Computed values

[r2SCAN+U] monoclinic CaPu4O12 (space group C2/m, #12): mean atoms-in-molecules (AIM) charge on Ca = 1.62 e, mean atoms-in-molecules (AIM) charge on Pu = 2.68 e, mean atoms-in-molecules (AIM) charge on O = -1.03 e
[r²SCAN] tetragonal BaGa2Sn2 (space group I4/mmm, #139): mean atoms-in-molecules (AIM) charge on Ba = 1.30 e, mean atoms-in-molecules (AIM) charge on Ga = -0.27 e, mean atoms-in-molecules (AIM) charge on Sn = -0.38 e
[r2SCAN+U+rVV10] hexagonal Rb3Cr2Br9 (space group P63/mmc, #194): mean atoms-in-molecules (AIM) charge on Rb = 0.87 e, mean atoms-in-molecules (AIM) charge on Cr = 1.47 e, mean atoms-in-molecules (AIM) charge on Br = -0.62 e
[r²SCAN] MgMnGa2 (space group P4/mmm): mean atoms-in-molecules (AIM) charge on Mg = 1.53 e, mean atoms-in-molecules (AIM) charge on Mn = 0.38 e, mean atoms-in-molecules (AIM) charge on Ga = -0.96 e
[r2SCAN+U] monoclinic Li2MnP2O7 (space group P21/c, #14): mean atoms-in-molecules (AIM) charge on Li = 0.91 e, mean atoms-in-molecules (AIM) charge on Mn = 1.62 e, mean atoms-in-molecules (AIM) charge on P = 3.87 e, mean atoms-in-molecules (AIM) charge on O = -1.60 e
[r²SCAN] orthorhombic Ba3Ag9In2 (space group Immm, #71): mean atoms-in-molecules (AIM) charge on Ba = 1.25 e, mean atoms-in-molecules (AIM) charge on Ag = -0.44 e, mean atoms-in-molecules (AIM) charge on In = 0.10 e
[r2SCAN+rVV10] triclinic C14H18ClNO3 (space group P-1, #2): mean atoms-in-molecules (AIM) charge on C = 0.27 e, mean atoms-in-molecules (AIM) charge on H = 0.07 e, mean atoms-in-molecules (AIM) charge on O = -1.20 e, mean atoms-in-molecules (AIM) charge on N = -1.27 e, mean atoms-in-molecules (AIM) charge on Cl = -0.28 e
[r²SCAN] orthorhombic Y4Ni3Ge (space group Pmm2, #25): mean atoms-in-molecules (AIM) charge on Y = 1.54 e, mean atoms-in-molecules (AIM) charge on Ni = -1.48 e, mean atoms-in-molecules (AIM) charge on Ge = -1.70 e
[r²SCAN] tetragonal Mg2AuIn2 (space group I4/mmm, #139): mean atoms-in-molecules (AIM) charge on Mg = 1.53 e, mean atoms-in-molecules (AIM) charge on Au = -2.11 e, mean atoms-in-molecules (AIM) charge on In = -0.48 e
[r²SCAN] monoclinic SrZn3In9 (space group C2/m, #12): mean atoms-in-molecules (AIM) charge on Sr = 1.39 e, mean atoms-in-molecules (AIM) charge on Zn = -0.14 e, mean atoms-in-molecules (AIM) charge on In = -0.11 e
[r²SCAN] monoclinic Mn2ZnN (space group C2/m, #12): mean atoms-in-molecules (AIM) charge on Mn = 0.93 e, mean atoms-in-molecules (AIM) charge on Zn = -0.29 e, mean atoms-in-molecules (AIM) charge on N = -1.58 e
[r²SCAN] MgZn6Ga6 (space group Immm): mean atoms-in-molecules (AIM) charge on Mg = 1.54 e, mean atoms-in-molecules (AIM) charge on Zn = -0.02 e, mean atoms-in-molecules (AIM) charge on Ga = -0.24 e
[r²SCAN] orthorhombic Sr2PtZn3 (space group Fmmm, #69): mean atoms-in-molecules (AIM) charge on Sr = 1.37 e, mean atoms-in-molecules (AIM) charge on Pt = -1.51 e, mean atoms-in-molecules (AIM) charge on Zn = -0.41 e
[r²SCAN] tetragonal SrMg2AuGe (space group I4mm, #107): mean atoms-in-molecules (AIM) charge on Sr = 1.40 e, mean atoms-in-molecules (AIM) charge on Mg = 1.48 e, mean atoms-in-molecules (AIM) charge on Au = -2.21 e, mean atoms-in-molecules (AIM) charge on Ge = -2.14 e
[r2SCAN+rVV10] KBr2F (space group P4/mmm): mean atoms-in-molecules (AIM) charge on K = 0.89 e, mean atoms-in-molecules (AIM) charge on Br = -0.06 e, mean atoms-in-molecules (AIM) charge on F = -0.77 e
[r²SCAN] tetragonal La2AuZn3Ge4 (space group P-4m2, #115): mean atoms-in-molecules (AIM) charge on La = 1.56 e, mean atoms-in-molecules (AIM) charge on Au = -0.87 e, mean atoms-in-molecules (AIM) charge on Zn = 0.07 e, mean atoms-in-molecules (AIM) charge on Ge = -0.62 e
[r²SCAN] monoclinic NaBiO2 (space group P2/c, #13): mean atoms-in-molecules (AIM) charge on Na = 0.88 e, mean atoms-in-molecules (AIM) charge on Bi = 1.75 e, mean atoms-in-molecules (AIM) charge on O = -1.31 e
[r2SCAN+rVV10] Rb2MnP2S6 (space group P21/c): mean atoms-in-molecules (AIM) charge on Rb = 0.85 e, mean atoms-in-molecules (AIM) charge on Mn = 1.28 e, mean atoms-in-molecules (AIM) charge on P = 1.38 e, mean atoms-in-molecules (AIM) charge on S = -0.96 e
[r2SCAN+rVV10] triclinic C9H12O4 (space group P1, #1): mean atoms-in-molecules (AIM) charge on C = 0.39 e, mean atoms-in-molecules (AIM) charge on H = 0.10 e, mean atoms-in-molecules (AIM) charge on O = -1.17 e
[r2SCAN+rVV10] tetragonal ErMo(CN)8·4H2O (space group P4/nmm, #129): mean atoms-in-molecules (AIM) charge on Er = 2.34 e, mean atoms-in-molecules (AIM) charge on Mo = 2.06 e, mean atoms-in-molecules (AIM) charge on C = 0.84 e, mean atoms-in-molecules (AIM) charge on O = -1.26 e, mean atoms-in-molecules (AIM) charge on N = -1.39 e, mean atoms-in-molecules (AIM) charge on H = 0.64 e
[r²SCAN] tetragonal La2ZrRh4Ge3 (space group P-4m2, #115): mean atoms-in-molecules (AIM) charge on La = 1.54 e, mean atoms-in-molecules (AIM) charge on Zr = 1.45 e, mean atoms-in-molecules (AIM) charge on Rh = -0.97 e, mean atoms-in-molecules (AIM) charge on Ge = -0.23 e
[r2SCAN+rVV10] orthorhombic Rb2Th2Se5 (space group Cmce, #64): mean atoms-in-molecules (AIM) charge on Rb = 0.80 e, mean atoms-in-molecules (AIM) charge on Th = 2.22 e, mean atoms-in-molecules (AIM) charge on Se = -1.21 e
[r²SCAN] tetragonal Pd5Au2Zn (space group I4/mmm, #139): mean atoms-in-molecules (AIM) charge on Pd = -0.04 e, mean atoms-in-molecules (AIM) charge on Au = -0.25 e, mean atoms-in-molecules (AIM) charge on Zn = 0.67 e
[r²SCAN] BaIrIn6 (space group P4/mmm): mean atoms-in-molecules (AIM) charge on Ba = 1.21 e, mean atoms-in-molecules (AIM) charge on Ir = -1.34 e, mean atoms-in-molecules (AIM) charge on In = 0.02 e